formula, system, theory, remark, result
α-cristobalite SiO2(101) with 4.9 single silanols per nm², "N atom (in C6H18HfN3; bonded to 2 H and Hf; accepting an H bond from O) of the adsorbed product of the step O-Hf(NEtMe)3* + NH3 → O-Hf(NH2)(NEtMe)2* + HNEtMe (earlier: Hf(NEtMe)4 binds at O-H and loses NEtMe as HNEtMe), coverage 0.61 per nm²", r2SCAN ΔSCF on r2SCAN+rVV10 geometries, "its lab check passed, but had no case like this; the product may have lower forms", N 1s core-electron binding energy (CEBE) from the adsorbate-free substrate's vacuum level on a scale anchored to one measured line 403.44 eV
bare Co(0001), "N atom (in C6H18N3Si; bonded to 2 C and Si) of reacted SiH(NMe2)3 (split into C6H18N3Si (on Co) and H (on Co)), coverage 1.19 per nm²", PBEsol ΔSCF on r2SCAN+rVV10 geometries, "its lab check passed, but had no case like this; other products may be lower; the hole is probably overscreened in this small cell", "N 1s core-level binding energy (CLBE, Fermi-level reference, aligned to one measured peak) 398.55 eV"
bare MgO(100), "N atom (bonded to 2 C and Hf) of intact adsorbed Hf(NMe2)4, coverage 0.71 per nm²", PBEsol ΔSCF on r2SCAN+rVV10 geometries, "its lab check passed, but had no case like this", N 1s core-electron binding energy (CEBE) from the adsorbate-free substrate's vacuum level on a scale anchored to one measured line 402.11 eV
bare β-Si3N4 (0001) surface, "N atom (in C3H8N; bonded to 2 C, and to Si of the surface) of the adsorbed product of the step Hf(NEtMe)4 → Hf(NEtMe)3* + NEtMe*, adsorbed at a surface density of 0.67 × 10¹⁴ per cm²", r2SCAN ΔSCF on r2SCAN+rVV10 geometries, "its lab check passed, but had no case like this; the surface is metastable, as it has a lower form; the product may have lower forms", N 1s core-electron binding energy (CEBE) from the adsorbate-free substrate's vacuum level on a scale anchored to one measured line 403.41 eV; N 1s CLS relative to the substrate component 0.77 eV; N 1s initial-state shift vs. the substrate line 0.44 eV; final-state term of ΔEB(N 1s) relative to the substrate peak 0.33 eV
"hydroxylated monoclinic ZrO2(-111), with 4.5 bridging OH per nm²", "N atom (in C6H18HfN3; bonded to 2 C and Hf) of the adsorbed product of the step O-H* + Hf(NMe2)4 → O-Hf(NMe2)3* + HNMe2, coverage 0.75 per nm²", PBEsol ΔSCF on r2SCAN+rVV10 geometries, "its lab check passed, but had no case like this; the product may have lower forms", N 1s core-electron binding energy (CEBE) from the adsorbate-free substrate's vacuum level on a scale anchored to one measured line 402.44 eV
a-InGaZnO4 functionalized with OH at 6.9 groups/nm², "N atom (in C8H25N4Zr; bonded to 2 C and Zr, and to Ga of the surface) of reacted Zr(NMe2)4 (turned into C8H25N4Zr (with H from the slab, on Ga and O)), adsorbed at a surface density of 0.86 × 10¹⁴ per cm²", r2SCAN ΔSCF on r2SCAN+rVV10 geometries, "its lab check passed, but had no case like this; one small patch, and a learned potential made the glass; the surface is metastable, as it has a lower form; other products may be lower", N 1s core-electron binding energy (CEBE) from the adsorbate-free substrate's vacuum level on a scale anchored to one measured line 403.30 eV
TiN(001)/a-HfO2/TiN(001) MIM structure, N atom (bonded to 5 Ti at 2.05 to 2.14 Å; in the electrode's outer plane) in a stack, PBEsol ΔSCF on r2SCAN geometries, "atoms' shifts narrowly missed their lab check; one small model of the interface; the stack has a lower, rebuilt form", "N 1s core-electron binding energy (CEBE) from the Fermi level, with one-line calibration to experiment 396.90 eV; EB(N 1s) − mean EB(N 1s, electrode interior) -0.46 eV; initial-state contribution to the N 1s core-level shift relative to the mean line inside the electrode -0.41 eV; final-state effect on the nitrogen 1s binding energy relative to the average inside the electrode -0.05 eV"
bare (110) face of RuAl, "N atom (bonded to N, and to Ru of the surface) of intact adsorbed N2O, adsorbed at a surface density of 1.00 × 10¹⁴ per cm²", RPBE ΔSCF on r2SCAN+rVV10 geometries, "its lab check passed, but had no case like this; at best metastable, as a reacted form is lower", "N 1s core-level binding energy (CLBE, Fermi-level reference, aligned to one measured peak) 397.63 eV"
1 ML H(fcc)/Ru(0001), "N atom (in C7H20NSi, which has no bond to the surface; bonded to H, 2 C and Si) of reacted SiMe3(NEt2) (turned into C7H20NSi (with H from the slab, with no bond to the surface)), adsorbed at a surface density of 0.99 × 10¹⁴ per cm²", PBEsol ΔSCF on r2SCAN+rVV10 geometries, "its lab check passed, but had no case like this; other products may be lower; the hole is probably overscreened in this small cell; a charge-transfer final state, so the main line may lie higher", "N 1s core-level binding energy (CLBE, Fermi-level reference, aligned to one measured peak) 401.70 eV"
bare (10-10) face of AlN, -, PBEsol ΔSCF on r2SCAN+rVV10 geometries, "its lab check passed, but had no case like this", "bulk-like N 1s binding energy at about 4 Å depth (vacuum-level reference, calibrated using one measured line) 401.35 eV"
0.5 ML O(3-fold hollow)/Mo(110)-(2×1), "N atom (bonded to 2 C and Zr, and to 2 Mo of the surface) of intact adsorbed Zr(NMe2)4, adsorbed at a surface density of 0.89 × 10¹⁴ per cm²", PBEsol ΔSCF on r2SCAN+rVV10 geometries, "its lab check passed, but had no case like this; partly dissociated, with a bond stretched by over 18%", "N 1s core-level binding energy (CLBE, Fermi-level reference, aligned to one measured peak) 398.66 eV"
"O-terminated TiN(111) (1 ML of O on the sites of the next N layer, with H on one third of the O atoms)", "N atom (in N2, which has no bond to the surface; bonded to N; accepting an H bond from O; one of 2 alike) of reacted N2O (split into N2 (with no bond to the surface) and O (on Ti)), adsorbed at a surface density of 1.08 × 10¹⁴ per cm²", PBEsol ΔSCF on r2SCAN+rVV10 geometries, "its lab check passed, but had no case like this; an idealized termination; other products may be lower; a charge-transfer final state, so the main line may lie higher", "N 1s core-level binding energy (CLBE, Fermi-level reference, aligned to one measured peak) 400.64 eV; N 1s CLS relative to the substrate component 3.20 eV"
amorphous Al2O3 with 7.2 F per nm², "N atom (bonded to 2 C and Si, and to Al of the surface) of intact adsorbed SiH(NMe2)3, coverage 0.90 per nm²", PBEsol ΔSCF on r2SCAN+rVV10 geometries, "its lab check passed, but had no case like this; one small patch, and a learned potential made the glass; the surface is metastable, as it has a lower form", N 1s core-electron binding energy (CEBE) from the adsorbate-free substrate's vacuum level on a scale anchored to one measured line 406.05 eV
bare (100) face of ZrN, surface N atom (bonded to 5 Zr; level with the surface's top heavy atom; one of 13 alike), PBEsol ΔSCF on r2SCAN+rVV10 geometries, "its lab check passed, but had no case like this", "N 1s core-level binding energy (CLBE, Fermi-level reference, aligned to one measured peak) 397.11 eV; N 1s CLS relative to the substrate component -0.38 eV"
bare (10-10) face of GaN, "surface N atom (bonded to H and 3 Ga; level with the adsorbate-free surface's top heavy atom) beside reacted EtOH (split into C2H5O (on Ga) and H (on N)), adsorbed at a surface density of 1.01 × 10¹⁴ per cm²", PBEsol ΔSCF on r2SCAN+rVV10 geometries, "its lab check passed, but had no case like this; other products may be lower", N 1s core-electron binding energy (CEBE) from the adsorbate-free substrate's vacuum level on a scale anchored to one measured line 402.77 eV; N 1s CLS relative to the substrate component 0.69 eV
(001) silicon with HfO2 over a nitrogen-containing SiO2 interlayer, N atom (bonded to 1 Si at 1.69 Å and 3 Hf at 2.05 to 2.65 Å; 0.4 Å into the amorphous SiO2 from the SiO2/HfO2 interface nearest the channel's lower face) in a stack, PBEsol ΔSCF on HSE06 geometries, atoms' shifts narrowly missed their lab check; one small model of the interface; a final state kept from drawing electrons into an empty level, "N 1s core-level binding energy referenced to the Si VBM, calibrated against one measured line 396.86 eV"
bare NiAl(110), "N atom (bonded to 2 C and Zr; one of 2 alike) of intact adsorbed Zr(NMe2)4, coverage 1.08 per nm²", PBEsol ΔSCF on r2SCAN+rVV10 geometries, "its lab check passed, but had no case like this; the hole is probably overscreened in this small cell", "N 1s core-level binding energy (CLBE, Fermi-level reference, aligned to one measured peak) 398.25 eV"
bare (100)-oriented silicon surface with asymmetric dimers in a primitive (2×2) pattern, "N atom (in C8H24N4Ta; bonded to 2 C and Ta; one of 3 alike) of reacted Ta(NMe2)5 (split into C6H18N3Ta (on Si) and 2 × C2H6N (on Si)), adsorbed at a surface density of 0.85 × 10¹⁴ per cm²", r2SCAN ΔSCF on r2SCAN+rVV10 geometries, "its lab check passed, but had no case like this; other products may be lower", N 1s core-electron binding energy (CEBE) from the adsorbate-free substrate's vacuum level on a scale anchored to one measured line 404.34 eV
adsorbate-free W (110) facet, "N atom (in H7NSi3; bonded to 3 Si, and to W of the surface) of reacted trisilylamine (split into H8NSi3 (on W) and H (on W)), adsorbed at a surface density of 0.88 × 10¹⁴ per cm²", RPBE ΔSCF on r2SCAN+rVV10 geometries, "its lab check passed, but had no case like this; other products may be lower", "N 1s core-level binding energy (CLBE, Fermi-level reference, aligned to one measured peak) 397.40 eV"
"p(2×2)-O/Ir(111) (0.25 ML, fcc hollow)", "N atom (bonded to N and C) of intact adsorbed benzotriazole, adsorbed at a surface density of 0.98 × 10¹⁴ per cm²", RPBE ΔSCF on r2SCAN+rVV10 geometries, "its lab check passed, but had no case like this", "N 1s core-level binding energy (CLBE, Fermi-level reference, aligned to one measured peak) 398.70 eV"
dimerized (100) surface of Si0.5Ge0.5 with (2×1) periodicity and one hydrogen atom adsorbed on each dimer atom, "N atom (in N2, which has no bond to the surface; bonded to N; one of 2 alike) of reacted N2O (split into N2 (with no bond to the surface) and O (on Si)), adsorbed at a surface density of 0.82 × 10¹⁴ per cm²", HSE06 ΔSCF on r2SCAN+rVV10 geometries, "one random arrangement of the alloy; other products may be lower; less sure, as electrons probably drifted into a level that the hole pulls down; a charge-transfer final state, so the main line may lie higher", N 1s core-electron binding energy (CEBE) from the adsorbate-free substrate's vacuum level on a scale anchored to one measured line 406.28 eV
"bare NiSi(010), in the setting Pnma, whose b is the shortest axis", "N atom (bonded to 2 C and Si, and to Si of the surface) of intact adsorbed SiH(NMe2)3, coverage 0.89 per nm²", r2SCAN ΔSCF on r2SCAN+rVV10 geometries, "its lab check passed, but had no case like this; the thin slab distorts; the surface is metastable, as it has a lower form; at best metastable, as a reacted form is lower", "N 1s core-level binding energy (CLBE, Fermi-level reference, aligned to one measured peak) 399.81 eV"